| Crystal | System | Method | Remark | Result |
|---|---|---|---|---|
| Si–O bond cleavage by aqueous OH⁻ in the low-k organosilicate cluster model Si(CH3)(OH)2-OSiH3 | 1 further explicit water, etchant at 1 mol/L, associative path | ωB97M-V/SMD//B3LYP-D4 | this method missed its lab check; the change with temperature is unreliable; with so few waters the barrier may be far off | Gibbs energy of activation at 80 °C taken as the largest increase from the reactants or any preceding minimum 54.1 kJ mol⁻¹; log10 of the per-bond transition state theory rate in s⁻¹ at 80 °C in 1 M etchant 4.9 |
| breaking of the Al-N bond in a cluster model of AlN, Al(NH2)2(NH3)-NHAl(NH2)2(NH3), on reaction with HF2⁻ in the aqueous phase | 3 further explicit waters, etchant at 1 mol/L, a path on which the metal first binds the new group | ωB97M-V/SMD//B3LYP-D4 | this method missed its lab check; the change with temperature is unreliable; the metal has fewer neighbors than in many solids, so may react far more easily than its film; the metal may hold too few waters; ωB97M-V's barriers on metals are below measured ones; forms with a further bridge, which can be much lower, were left out | Gibbs energy of activation at 80 °C taken as the largest increase from the reactants or any preceding minimum 43.6 kJ mol⁻¹; log10 of the per-bond transition state theory rate in s⁻¹ at 80 °C in 1 M etchant 6.4 |
| GeH(OH)2-GeH3 as a germanium cluster model, Ge-Ge bond oxidized by H2O2(aq) with HCl(aq) | 3 further explicit waters, etchant at 1 mol/L, its parts already together, multistep oxidation | ωB97M-V/SMD//B3LYP-D4 | this method missed its lab check; the change with temperature is unreliable; B3LYP-D4 and ωB97M-V disagree, so the saddle may be misplaced; probably too high, as this functional overestimates saddles with a long O-O bond; ωB97M-V's barriers for Ge and SiGe are far above those from measured etch rates | Gibbs energy of activation at 80 °C taken as the largest increase from the reactants or any preceding minimum 151.7 kJ mol⁻¹; log10 of the Eyring rate constant per bond (s⁻¹) at 80 °C and 1 M preassociated etchant -9.6 |
| aqueous cleavage of the Al-O bond of [Al(OH)3-OSi(OH)3]⁻ (a cluster model of a silicate of Al) by water | 3 further explicit waters, in pure water, hydrolysis | ωB97M-V/SMD//B3LYP-D4 | this method missed its lab check; the change with temperature is unreliable; the metal has fewer neighbors than in many solids, so may react far more easily than its film; the metal may hold too few waters; ωB97M-V's barriers on metals are below measured ones; forms with a further bridge, which can be much lower, were left out | Gibbs energy of activation at 80 °C taken as the largest increase from the reactants or any preceding minimum 65.4 kJ mol⁻¹; log10 k (Eyring, per bond, k in s⁻¹, 80 °C, pure water) 3.2; Gibbs energy of activation at 160 °C taken as the largest increase from the reactants or any preceding minimum 80.7 kJ mol⁻¹; log10 k (Eyring, per bond, k in s⁻¹, 160 °C, pure water) 3.2 |
| aqueous cleavage of the Si-O bond of Si(CH3)2-O in the ring Si(CH3)2O(SiH2O)3 (a cluster model of a low-k organosilicate) by water | 3 further explicit waters, in pure water, direct path with no adduct | ωB97M-V/SMD//B3LYP-D4 | this method missed its lab check; the change with temperature is unreliable | Gibbs energy of activation at 80 °C taken as the largest increase from the reactants or any preceding minimum 141.7 kJ mol⁻¹; log10 k (Eyring, per bond, k in s⁻¹, 80 °C, pure water) -8.1; Gibbs energy of activation at 160 °C taken as the largest increase from the reactants or any preceding minimum 157.7 kJ mol⁻¹; log10 k (Eyring, per bond, k in s⁻¹, 160 °C, pure water) -6.1 |
| HF-aided aqueous reaction of water with the SiO2 model cluster Si(OSiH3)3-OH that breaks the Si–O bond | 3 further explicit waters, etchant at 1 mol/L, associative path | ωB97M-V/SMD//B3LYP-D4 | this method missed its lab check; the change with temperature is unreliable | Gibbs energy of activation at 80 °C taken as the largest increase from the reactants or any preceding minimum 96.3 kJ mol⁻¹; log10 of the per-bond transition state theory rate in s⁻¹ at 80 °C in 1 M etchant -1.4 |
| aqueous-phase oxidation of Zn(OH)(H2O)2-SeH (a model cluster for ZnSe) with H2O2 at the Zn-Se bond | 3 further explicit waters, etchant at 1 mol/L, multistep oxidation | ωB97M-V/SMD//B3LYP-D4 | this method missed its lab check; the change with temperature is unreliable; probably too high, as this functional overestimates saddles with a long O-O bond; the metal has fewer neighbors than in many solids, so may react far more easily than its film; the metal may hold too few waters; ωB97M-V's barriers on metals are below measured ones | Gibbs energy of activation at 80 °C taken as the largest increase from the reactants or any preceding minimum 125.0 kJ mol⁻¹; log10 of the per-bond transition state theory rate in s⁻¹ at 80 °C in 1 M etchant -5.6 |
| the aqueous cleavage of the Si-N bond of Si(OH)3-N(CH3)SiH3 (a cluster model of SiCN) by HF2⁻ | 3 further explicit waters, etchant at 1 mol/L, associative path | ωB97M-V/SMD//B3LYP-D4 | this method missed its lab check; the change with temperature is unreliable; ωB97M-V's Si-N barriers are far below those from measured etch rates | Gibbs energy of activation at 80 °C taken as the largest increase from the reactants or any preceding minimum 62.3 kJ mol⁻¹; log10 of the per-bond transition state theory rate in s⁻¹ at 80 °C in 1 M etchant 3.6 |
| Si–O bond cleavage in Si(OSiH3)2F-OSiH3 (a cluster model of SiO2) by H3PO4 together with H3O⁺ in aqueous solution | 3 further explicit waters, etchant at 1 mol/L, its parts already together, associative path | ωB97M-V/SMD//B3LYP-D4 | this method missed its lab check; the change with temperature is unreliable | Gibbs energy of activation at 80 °C taken as the largest increase from the reactants or any preceding minimum 81.6 kJ mol⁻¹; log10 of the Eyring rate constant per bond (s⁻¹) at 80 °C and 1 M preassociated etchant 0.8; Gibbs energy of activation at 160 °C taken as the largest increase from the reactants or any preceding minimum 99.7 kJ mol⁻¹; log10 of the Eyring rate constant per bond (s⁻¹) at 160 °C and 1 M preassociated etchant 0.9 |
| aqueous cleavage of the Si-C bond of Si(OH)-CH2 at a corner of the cage Si4(CH2)6, whose other corners bear H (a cluster model of SiC) by water | 3 further explicit waters, in pure water, dissociative path | ωB97M-V/SMD//B3LYP-D4 | this method missed its lab check; the change with temperature is unreliable | Gibbs energy of activation at 80 °C taken as the largest increase from the reactants or any preceding minimum 218.3 kJ mol⁻¹; log10 k (Eyring, per bond, k in s⁻¹, 80 °C, pure water) -19.4; Gibbs energy of activation at 160 °C taken as the largest increase from the reactants or any preceding minimum 232.7 kJ mol⁻¹; log10 k (Eyring, per bond, k in s⁻¹, 160 °C, pure water) -15.1 |
| aqueous oxidation of the Si-Si bond of SiH(OH)-SiH2 in the ring SiH(OH)(SiH2)5 (a cluster model of amorphous silicon) by H2O2 | 3 further explicit waters, etchant at 1 mol/L, multistep oxidation | ωB97M-V/SMD//B3LYP-D4 | this method missed its lab check; the change with temperature is unreliable | Gibbs energy of activation at 80 °C taken as the largest increase from the reactants or any preceding minimum 100.8 kJ mol⁻¹; log10 of the per-bond transition state theory rate in s⁻¹ at 80 °C in 1 M etchant -2.0 |
| the aqueous cleavage of the Sn-O bond of Sn(CH3)(OH)2-OSn(OH)2CH3 (a cluster model of a tin-oxo resist) by water (helped by NH3) | 3 further explicit waters, etchant at 1 mol/L, hydrolysis | ωB97M-V/SMD//B3LYP-D4 | this method missed its lab check; the change with temperature is unreliable; the metal has fewer neighbors than in many solids, so may react far more easily than its film; the metal may hold too few waters; ωB97M-V's barriers on metals are below measured ones; forms with a further bridge, which can be much lower, were left out | Gibbs energy of activation at 80 °C taken as the largest increase from the reactants or any preceding minimum 33.7 kJ mol⁻¹; log10 of the per-bond transition state theory rate in s⁻¹ at 80 °C in 1 M etchant 7.9 |
| the aqueous oxidation of the Si-Si bond of SiH(OSiH3)(SiH3)-SiH3 (a cluster model of silicon's native oxide) by peracetic acid with HF | 3 further explicit waters, etchant at 1 mol/L, its parts already together, multistep oxidation | ωB97M-V/SMD//B3LYP-D4 | this method missed its lab check; the change with temperature is unreliable | Gibbs energy of activation at 80 °C taken as the largest increase from the reactants or any preceding minimum 103.6 kJ mol⁻¹; log10 of the Eyring rate constant per bond (s⁻¹) at 80 °C and 1 M preassociated etchant -2.5 |
| aqueous-phase oxidation of Ga(OH)2(H2O)-PH2 (a model cluster for GaP) with H2O2 at the Ga-P bond | 2 further explicit waters, etchant at 1 mol/L, multistep oxidation | ωB97M-V/SMD//B3LYP-D4 | this method missed its lab check; the change with temperature is unreliable; probably too high, as this functional overestimates saddles with a long O-O bond; the metal has fewer neighbors than in many solids, so may react far more easily than its film; the metal may hold too few waters; ωB97M-V's barriers on metals are below measured ones | Gibbs energy of activation at 80 °C taken as the largest increase from the reactants or any preceding minimum 101.9 kJ mol⁻¹; log10 of the per-bond transition state theory rate in s⁻¹ at 80 °C in 1 M etchant -2.2 |
| the aqueous cleavage of the B-N bond of B(NH2)2-NHB(NH2)2 (a cluster model of boron nitride) by water (helped by H3PO4) | 3 further explicit waters, etchant at 1 mol/L, associative path | ωB97M-V/SMD//B3LYP-D4 | this method missed its lab check; the change with temperature is unreliable; probably overstates the barrier, as another protonated group would leave first | Gibbs energy of activation at 80 °C taken as the largest increase from the reactants or any preceding minimum 66.1 kJ mol⁻¹; log10 of the per-bond transition state theory rate in s⁻¹ at 80 °C in 1 M etchant 3.1; Gibbs energy of activation at 160 °C taken as the largest increase from the reactants or any preceding minimum 66.7 kJ mol⁻¹; log10 of the per-bond transition state theory rate in s⁻¹ at 160 °C in 1 M etchant 4.9 |
| the aqueous oxidation of the Si-Si bond of Si(OH)F-Si on an edge of a ten-atom cage cut from silicon and capped with H, as on a (100) face (a cluster model of silicon) by H2O2 with F⁻ | 3 further explicit waters, etchant at 1 mol/L, its parts already together, multistep oxidation | ωB97M-V/SMD//B3LYP-D4 | this method missed its lab check; the change with temperature is unreliable | Gibbs energy of activation at 80 °C taken as the largest increase from the reactants or any preceding minimum 50.5 kJ mol⁻¹; log10 of the Eyring rate constant per bond (s⁻¹) at 80 °C and 1 M preassociated etchant 5.4 |
| Hf–N bond breaking by OH⁻(aq) in the HfF3-NHHf(OH)3 cluster model of an oxidized Hf nitride surface | 3 further explicit waters, etchant at 1 mol/L, hydrolysis | ωB97M-V/SMD//B3LYP-D4 | this method missed its lab check; the change with temperature is unreliable; the metal has fewer neighbors than in many solids, so may react far more easily than its film; the metal may hold too few waters; ωB97M-V's barriers on metals are below measured ones; forms with a further bridge, which can be much lower, were left out | Gibbs energy of activation at 80 °C taken as the largest increase from the reactants or any preceding minimum 86.3 kJ mol⁻¹; log10 of the per-bond transition state theory rate in s⁻¹ at 80 °C in 1 M etchant 0.1 |
| aqueous-phase silicon–nitrogen bond scission by H3PO4 with H3O⁺ participation in silicon oxynitride modeled as the Si(OSiH3)2(NH2)-NHSiH3 cluster | 3 further explicit waters, etchant at 1 mol/L, its parts already together, associative path | ωB97M-V/SMD//B3LYP-D4 | this method missed its lab check; the change with temperature is unreliable; probably overstates the barrier, as another protonated group would leave first; ωB97M-V's Si-N barriers are far below those from measured etch rates | Gibbs energy of activation at 80 °C taken as the largest increase from the reactants or any preceding minimum 18.4 kJ mol⁻¹; log10 of the Eyring rate constant per bond (s⁻¹) at 80 °C and 1 M preassociated etchant 10.2; Gibbs energy of activation at 160 °C taken as the largest increase from the reactants or any preceding minimum 26.5 kJ mol⁻¹; log10 of the Eyring rate constant per bond (s⁻¹) at 160 °C and 1 M preassociated etchant 9.8 |
| In-As bond breaking by acid hydrolysis (H3O⁺, aqueous) in the In(OH)2(H2O)-AsH2 cluster model of InAs | 1 further explicit water, etchant at 1 mol/L, hydrolysis | ωB97M-V/SMD//B3LYP-D4 | this method missed its lab check; the change with temperature is unreliable; the metal has fewer neighbors than in many solids, so may react far more easily than its film; the metal may hold too few waters; with so few waters the barrier may be far off; ωB97M-V's barriers on metals are below measured ones | Gibbs energy of activation at 80 °C taken as the largest increase from the reactants or any preceding minimum 119.6 kJ mol⁻¹; log10 of the per-bond transition state theory rate in s⁻¹ at 80 °C in 1 M etchant -4.8; Gibbs energy of activation at 160 °C taken as the largest increase from the reactants or any preceding minimum 125.1 kJ mol⁻¹; log10 of the per-bond transition state theory rate in s⁻¹ at 160 °C in 1 M etchant -2.1 |
| aqueous cleavage of the Si-H bond of SiH2(NH2)-H (a cluster model of hydrogen-rich nitride or polysilazane) by water | 3 further explicit waters, in pure water, associative path | ωB97M-V/SMD//B3LYP-D4 | this method missed its lab check; the change with temperature is unreliable; probably overstates the barrier, as another protonated group would leave first | Gibbs energy of activation at 80 °C taken as the largest increase from the reactants or any preceding minimum 104.3 kJ mol⁻¹; log10 k (Eyring, per bond, k in s⁻¹, 80 °C, pure water) -2.6; Gibbs energy of activation at 160 °C taken as the largest increase from the reactants or any preceding minimum 111.4 kJ mol⁻¹; log10 k (Eyring, per bond, k in s⁻¹, 160 °C, pure water) -0.5 |
| the aqueous cleavage of the Si-O bond of Si(OH)2-O in the ring Si(OH)2O(SiH2O)4 (a cluster model of SiO2) by HO2⁻ (keeping its O-O bond) | 3 further explicit waters, etchant at 1 mol/L, associative path | ωB97M-V/SMD//B3LYP-D4 | this method missed its lab check; the change with temperature is unreliable | Gibbs energy of activation at 80 °C taken as the largest increase from the reactants or any preceding minimum 55.9 kJ mol⁻¹; log10 of the per-bond transition state theory rate in s⁻¹ at 80 °C in 1 M etchant 4.6 |
| aqueous cleavage of the Hf-N bond of Hf(NH2)3-NHHf(NH2)3 (a cluster model of a nitrogen-rich nitride of Hf) by OH⁻ | 3 further explicit waters, etchant at 1 mol/L, hydrolysis | ωB97M-V/SMD//B3LYP-D4 | this method missed its lab check; the change with temperature is unreliable; the metal has fewer neighbors than in many solids, so may react far more easily than its film; the metal may hold too few waters; ωB97M-V's barriers on metals are below measured ones; forms with a further bridge, which can be much lower, were left out | Gibbs energy of activation at 80 °C taken as the largest increase from the reactants or any preceding minimum 60.7 kJ mol⁻¹; log10 of the per-bond transition state theory rate in s⁻¹ at 80 °C in 1 M etchant 3.9 |
| reaction of the SiO2 model cluster Si(OSiH3)3-OSiH3 with two molecules of HF in water that breaks the Si–O bond | 3 further explicit waters, etchant at 1 mol/L, its parts already together, associative path | ωB97M-V/SMD//B3LYP-D4 | this method missed its lab check; the change with temperature is unreliable | Gibbs energy of activation at 80 °C taken as the largest increase from the reactants or any preceding minimum 78.9 kJ mol⁻¹; log10 of the Eyring rate constant per bond (s⁻¹) at 80 °C and 1 M preassociated etchant 1.2 |
| OH⁻ cleavage of Si-O in Si(CH2OH)(OH)2-OSiH3(aq), a cluster model of a low-κ film or a silane monolayer | 3 further explicit waters, etchant at 1 mol/L, associative path | ωB97M-V/SMD//B3LYP-D4 | this method missed its lab check; the change with temperature is unreliable | Gibbs energy of activation at 80 °C taken as the largest increase from the reactants or any preceding minimum 49.7 kJ mol⁻¹; log10 of the per-bond transition state theory rate in s⁻¹ at 80 °C in 1 M etchant 5.5 |